| Compound | Symmetry | System | Theory | Remark | Result |
|---|---|---|---|---|---|
| WMoS₄ | Pm, No. 6 | - | GFN1-xTB (tight binding) | - | mean atomic volume 17 Å³/atom |
| SnSi₃Ge₄ | P-4m2, No. 115 | uniaxially strained by +1.6% along [001] | PET-MAD-S 1.6 (machine-learned potential) | without LO-TO splitting | highest optical phonon frequency at Γ 397 1/cm |
| rock-salt ZrN | Fm-3m, No. 225 | - | DFT (r2SCAN) | without LO-TO splitting | highest optical phonon frequency at Γ 488 1/cm |
| RuIrO₄ | Cmmm, No. 65 | - | LAK | - | calculated bandgap 0.0 eV |
| Sr₃NbTi₂O₉ | P4/mmm, No. 123 | - | DFT (PBE) | - | unit cell dimension a 3.987 Å; lattice parameter c 11.96 Å; volumetric mass density 5.202 g/cm^3; average nearest-neighbor distance 2.135 Å; minimum first-shell coordination distance d_min of Nb 1.994 Å; longest Nb bond length in the first coordination shell 2.001 Å |
| FeI₃O₉ | P6₃, No. 173 | - | PBE+U | - | heat of formation -1.0 eV atom⁻¹ |
| cubic GeTe | Fm-3m, No. 225 | - | DFT (PBEsol) | - | calculated smallest direct gap 0.196 eV |
| GaAl₅PAs₅ | P3m1, No. 156 | biaxial ε_∥ = -1.5%, (0001) plane | DFT (PBE) | - | relative change in the (0001) interplanar spacing 1.180 % |
| CsRbPb₂I₆ | P4/mmm, No. 123 | - | DFT (LDA) | - | calculated smallest direct gap 1.177 eV |
| W₃MoO₁₂ | Pmm2, No. 25 | - | DFT (r2SCAN) | without LO-TO splitting | highest optical phonon frequency at Γ 1046 1/cm |
| V₂RuCoSi₂ | Pmn2₁, No. 31 | sheared by +2.4% between the [010] and [001] axes | DFT (PBE) | - | calculated bandgap 0.0 eV |
| ZrNb₅N₆ | R32, No. 155 | +4.5% biaxial strain in (10-10), no Poisson relaxation | optB88-vdW | doubtful: the average over energy may be far from the value at the Fermi level itself, and can even change the other way | density of states within about 0.4 eV of the Fermi energy 0.313 states/eV per atom |
| TaNi₃Cu₃Ga | Pmmm, No. 47 | P = 12 GPa | revTPSS | - | density of states within about 0.2 eV of the Fermi energy 0.894 states/eV per atom |
| ScLuO₃ | R3, No. 146 | - | DFT (PBEsol) | doubtful: it includes the strain energy of another functional's geometry | heat of formation -3.6 eV atom⁻¹ |
| Ba₂SnZrO₆ | P4/mmm, No. 123 | - | SevenNet-0 (machine-learned potential) | without LO-TO splitting | highest optical phonon frequency at Γ 669 1/cm |
| Ta₂VMoP₄ | Pm, No. 6 | uniaxially strained by -2% along [010] | DFT (PBE) | - | unit cell dimension a 5.810 Å; b 3.246 Å; lattice parameter c 6.384 Å; volumetric mass density 8.726 g/cm^3; average nearest-neighbor distance 2.450 Å; minimum first-shell coordination distance d_min of P 2.417 Å |
| YZrFe₄ | F-43m, No. 216 | - | DFT (PBEsol) | - | density of states within about 0.2 eV of the Fermi energy 0.746 states/eV per atom; spin polarisation near the Fermi level 15.67 %; maximum site-projected spin moment 1.792 μB |
| A15 V₃Si | Pm-3n, No. 223 | +3% biaxial strain in (001), no Poisson relaxation | PET-OMat-S (machine-learned potential) | - | energy difference ΔE with respect to the unstrained lattice 26.02 meV atom⁻¹; mean in-plane stress (negative in compression) 10.09 GPa |
| Zr₂CO | Imma, No. 74 | - | SevenNet-0 (machine-learned potential) | - | K_0 221 GPa |
| PtPdSe2S2 | P21/c | -0.8% biaxial strain in the (001) plane | DFT (PBE) | doubtful: it relaxed to a cell whose proportions differ from the given one's by over 8% | average electron effective mass 0.74 m0 |
| Sn5Si11 | Pm | - | DFT (r2SCAN) | - | mean atomic volume 24 Å³/atom |
| Ti₈CN₃ | C222, No. 21 | biaxial ε_∥ = +2%, (001) plane | GFN1-xTB (tight binding) | - | energy difference ΔE with respect to the unstrained lattice 8.826 meV atom⁻¹; mean in-plane stress (negative in compression) 5.202 GPa |
| HgTe | P3221 | +1% biaxial strain in the (0001) plane, other dimensions held | DFT (r2SCAN) | - | energy difference ΔE with respect to the unstrained lattice 0.516 meV atom⁻¹; mean in-plane stress (negative in compression) 0.241 GPa |
| CuSn₅O₆ | P4mm, No. 99 | biaxial ε_∥ = +1.2%, (001) plane | DFT (LDA) | - | calculated bandgap 0.0 eV |